c-boron nitride, (C<sub>B</sub>–C<sub>B</sub>) defect complex, charge -1, spin 1/2, about C1 symmetry, nucleus: B with 4 N at 1.53 to 1.56 Å, 2.5 Å from the atom with the most spin
functional: r2SCAN on HSE06 geometries
remark: this charge is never the stable one; the sign means little, as η is near 1
quadrupole coupling eQVzz/h of ¹¹B: 0.37 MHz